crystal & case & method & remark & result \\
\hline
amorphous InGaZnO$_4$ (a-InGaZnO$_4$) & O atom (bonded to 4 Zn; 2.78 Å from the defect) at an O vacancy holding one H (charge -1; as H on metal; the missing O was bonded to 1 In, 1 Ga and 1 Zn; nearest metals Ga at 1.4 Å, In at 1.7 Å, Zn at 2.2 Å, Zn at 3.3 Å and In at 3.5 Å) & HSE06 on r²SCAN geometries & such values missed their lab check; a learned potential made the glass; metals trap two of the electrons, and in HSE06 such forms are almost never as stable as charge +1 & ¹⁷O quadrupolar coupling constant C_Q 2.69 MHz \\
amorphous In-Ga-Zn oxide (In:Ga:Zn = 4:2:3) & O atom (bonded to 2 Ga and 2 Zn at 1.83 to 2.42 Å), defect-free, quenched sample 2 & r²SCAN with semicore states & such values missed their lab check; a learned potential made the glass & ¹⁷O quadrupolar coupling constant C_Q 2.22 MHz \\
non-crystalline Ga-Zn oxide of metal composition Ga:Zn = 1:1 & O atom (bonded to 2 Ga and 1 Zn; 3.82 Å from the defect) at interstitial H (charge +1; as a hydroxyl; nearest metals Zn at 2.3 Å, Zn at 2.4 Å, Zn at 2.5 Å, Zn at 2.8 Å and Zn at 3.2 Å) & HSE06 on r²SCAN geometries & such values missed their lab check; a learned potential made the glass & ¹⁷O quadrupolar coupling constant C_Q 5.49 MHz \\
amorphous Ga$_2$O$_3$ (a-Ga$_2$O$_3$) & O atom (bonded to 3 Ga at 1.84 to 1.90 Å), defect-free, quenched sample 2 & HSE06 on r²SCAN geometries & such values missed their lab check; a learned potential made the glass & ¹⁷O quadrupolar coupling constant C_Q 4.47 MHz \\
amorphous In-Ga-Zn oxide (In:Ga:Zn = 2:1:2) & O atom (bonded to 3 In and 1 Zn at 1.96 to 2.36 Å), defect-free, quenched sample 1 & LAK on r²SCAN geometries & such values missed their lab check; a learned potential made the glass & ¹⁷O quadrupolar coupling constant C_Q 3.03 MHz \\
non-crystalline In-Zn oxide of metal composition In:Zn = 1:1 & O atom (bonded to 2 In and 2 Zn at 1.94 to 2.30 Å), defect-free, quenched sample 3 & LAK on r²SCAN geometries & such values missed their lab check; a learned potential made the glass & ¹⁷O quadrupolar coupling constant C_Q 2.25 MHz \\
non-crystalline In-Zn oxide of metal composition In:Zn = 1:2 & O atom (bonded to 2 In and 1 Zn; 3.71 Å from the defect) at an O vacancy holding one H (charge +1; as H on metal; the missing O was bonded to 3 In and 1 Zn; nearest metals Zn at 2.1 Å, In at 2.1 Å, In at 2.6 Å, In at 3.1 Å and In at 3.2 Å) & r²SCAN & such values missed their lab check; a learned potential made the glass & ¹⁷O quadrupolar coupling constant C_Q 4.21 MHz; asymmetry parameter η of the electric field gradient tensor 0.37 \\
non-crystalline In-Ga oxide of metal composition In:Ga = 1:1 & O atom (bonded to 3 Ga at 1.89 to 1.94 Å), defect-free, quenched sample 1 & HSE06 on r²SCAN geometries & such values missed their lab check; a learned potential made the glass & ¹⁷O quadrupolar coupling constant C_Q 6.88 MHz \\